Within r2SCAN+SOC, Y2BiO2 (I4/mmm) (+3% uniaxial strain along [100]) (remark: doubtful) is found to have an energy relative to the unstrained cell of 3.482 meV/atom.

Within PET-OMat-S (machine-learned potential), Mg4ZnO5 (Immm) (-1% biaxial strain in the (010) plane) is found to have an energy relative to the unstrained cell of 1.743 meV/atom and a mean in-plane stress, positive in tension of -2.955 GPa.

PbSnSSe (P2/m) (-0.8% biaxial strain in the (010) plane) was studied in PBEsol, where its energy relative to the unstrained cell equals 1.139 meV/atom and its mean in-plane stress, positive in tension equals -0.888 GPa.

Within LDA, Sn3S2Se4 (P-3m1) (+3% biaxial strain in the (0001) plane) (remark: doubtful: it relaxed to a cell whose proportions differ from the given one's by over 8%) is found to have an energy relative to the unstrained cell of 14.70 meV/atom and a mean in-plane stress, positive in tension of 3.087 GPa.

Within PET-OMat-S (machine-learned potential), KGdTe$_{2}$ (R$\bar{3}$m) (under uniaxial strain of +0.8% in the [0001] direction) is found to have an energy relative to the unstrained cell of 0.215 meV/atom and a uniaxial stress, positive in tension of 0.236 GPa.

Within r2SCAN, CuAu-ordered Ga$_{0.5}$Al$_{0.5}$N (P$\bar{4}$m2) (shear strain of +3.38% between the [100] and [001] directions) is found to have an energy relative to the unstrained cell of 6.821 meV/atom and a shear stress of 5.904 GPa.

Within PBEsol+D3(BJ), Cs$_{3}$H$_{2}$F (Immm) (biaxially strained by +0.75% in the (001) plane) is found to have an energy relative to the unstrained cell of 0.311 meV/atom and a mean in-plane stress, positive in tension of 0.239 GPa.

YScAu$_{2}$Ge$_{2}$ (P3m1) (biaxially strained by +0.8% in the (0001) plane) was studied in r2SCAN, where its energy relative to the unstrained cell equals 1.893 meV/atom and its mean in-plane stress, positive in tension equals 1.916 GPa.

Within PET-OMAD-S (machine-learned potential), ScBiS$_{3}$ (R3c) (under uniaxial strain of +0.8% in the [1$\bar{1}$00] direction) is found to have an energy relative to the unstrained cell of 0.244 meV/atom and a uniaxial stress, positive in tension of 0.452 GPa.

Within CHGNet 0.3.0 (machine-learned potential), B2 nickel monoaluminide (Pm$\bar{3}$m) (shear strain of +4.5% between the [110] and [001] directions) is found to have an energy relative to the unstrained cell of 4.063 meV/atom and a shear stress of 2.595 GPa.

Within LDA, cobalt phosphosulfide (Pmn2$_{1}$) (under uniaxial strain of +1% in the [100] direction) is found to have an energy relative to the unstrained cell of 1.056 meV/atom and a uniaxial stress, positive in tension of 2.640 GPa.

Within PET-OMat-S (machine-learned potential), ScRhPt2 (P4/mmm, no. 123) (+2% uniaxial deformation along [100]) is found to have an energy relative to the unstrained cell of 3.377 meV/atom and a uniaxial stress, positive in tension of 3.486 GPa.

Within LDA, AlBN2 (R3m) (+0.8% uniaxial strain along [0001]) is found to have an energy relative to the unstrained cell of 1.060 meV/atom and a uniaxial stress, positive in tension of 5.278 GPa.

ordered Hg$_{0.8}$Cd$_{0.2}$Se$_{0.4}$Te$_{0.6}$ (Imm2) (biaxially strained by -0.5% in the (010) plane) was studied in PBEsol, where its energy relative to the unstrained cell equals 0.348 meV/atom and its mean in-plane stress, positive in tension equals -0.351 GPa.

Within HISS, CaAg$_{3}$Ga$_{2}$ (Cmmm) (+2% biaxial strain parallel to (001), zero out-of-plane strain) (remark: doubtful) is found to have an energy relative to the unstrained cell of 7.195 meV/atom.

Within PBEsol, AcSCl (F$\bar{4}$3m) (biaxially strained by +0.5% in the (111) plane) is found to have an energy relative to the unstrained cell of 0.300 meV/atom and a mean in-plane stress, positive in tension of 0.374 GPa.